DFT results

| Formula | Symmetry | System | Method | Remark | Nitrogen-14 hyperfine interaction tensor eigenvalue closest to zero [MHz] | ¹⁴N principal hyperfine coupling constant (middle by magnitude) [MHz] | Largest-magnitude principal value of the ¹⁴N hyperfine tensor [MHz] | Core contribution to A_iso(¹⁴N) [MHz] |
|---|---|---|---|---|---|---|---|---|
| beta-Si3N4 | P63/m | Ge on N's site, charge +2, spin 1/2, on the N site with 3 Si at a mean 1.73 Å, about C1 symmetry, nucleus: N with 3 Si at 1.68 to 1.75 Å, 3.24 Å from the atom with the most spin | HSE06 | this charge is never the stable one | 3.56 | 3.73 | 11.0 | -2.29 |